OH-terminated α-cristobalite SiO2(101) bearing 4.9 single Si–OH groups per square nanometer, surface O atom (bonded to 2 Si, and to La of the adsorbate; 1.7 Å below the adsorbate-free surface's top heavy atom) beside the adsorbed product of the step O-La(C5H5)2* + O3 → O-La(C5H5)(C5H5O3)* (earlier: LaCp3 binds at O-H and loses Cp as CpH), areal coverage of 0.61 per square nanometer | r²SCAN ΔSCF on r²SCAN+rVV10 geometries (remark: its lab check passed, but had no case like this; the product may have lower forms) | binding energy Eb of the oxygen 1s level with respect to the vacuum level of the surface without adsorbates (calibrated to one measured line): 538.43 eV | O 1s binding energy shift relative to the substrate peak: 0.45 eV | initial-state component of the O 1s binding energy shift with respect to the substrate line: 0.68 eV | final-state (screening) contribution to the O 1s binding energy shift from the substrate line: -0.23 eV